| Formula | Space group | Theory | ΔE$_{f}$ [eV atom⁻¹] |
|---|---|---|---|
| Al$_{6}$Cu$_{3}$Ni$_{2}$Co | Pm | MACE-MPA-0 (machine-learned potential) | -0.42 |
| 2H-CuYO$_{2}$ | P6$_{3}$/mmc | HSE | -2.59 |